Computed values

TiNi4Cu5 in P4/mmm / PET-OMat-S (machine-learned potential) / volume 12 Å³/atom
Cd5S4Se in I4/m, +2% uniaxial strain along [001] / vdW-DF-C09 / volume 21 Å³/atom